a dielectric-dependent hybrid with spin–orbit coupling run on KTaO3/YIn0.75Lu0.25O3 interface on a (001) YIn0.75Lu0.25O3 substrate finished: theoretical energy gap of KTaO3 = 3.702 eV, theoretical energy gap of YIn0.75Lu0.25O3 = 5.157 eV
a dielectric-dependent hybrid with spin–orbit coupling run on La0.5Y0.5LuO3/YLuO3 on LaInO3(001) finished: theoretical energy gap of La0.5Y0.5LuO3 = 6.419 eV, theoretical energy gap of YLuO3 = 6.228 eV